Computed values

Within r2SCAN meta-GGA, intermetallic Y6Ag5Ga (Cmmm) is found to have an interband imaginary permittivity ε″ at 3 eV of 7.6 and an interband imaginary permittivity ε″ at 5 eV of 4.7.

intermetallic BaIn4Ga2 (Cmmm) was studied in r2SCAN meta-GGA, where its interband imaginary permittivity ε″ at 0.5 eV equals 96, its interband imaginary permittivity ε″ at 0.75 eV equals 64, its interband imaginary permittivity ε″ at 1 eV equals 61, its interband imaginary permittivity ε″ at 1.25 eV equals 53, its interband imaginary permittivity ε″ at 1.5 eV equals 38 and its interband imaginary permittivity ε″ at 2 eV equals 26.

Within r2SCAN meta-GGA, Sc2PdCu (Fm-3m) is found to have an interband imaginary permittivity ε″ at 0.5 eV of 43, an interband imaginary permittivity ε″ at 0.75 eV of 14, an interband imaginary permittivity ε″ at 1 eV of 8.8, an interband imaginary permittivity ε″ at 1.25 eV of 7.9, an interband imaginary permittivity ε″ at 1.5 eV of 6.2 and an interband imaginary permittivity ε″ at 2 eV of 4.9.

Within r2SCAN meta-GGA, the barium copper phosphide BaCu6P2 (P4/mmm) is found to have an interband imaginary permittivity ε″ at 3 eV of 9.1 and an interband imaginary permittivity ε″ at 5 eV of 6.3.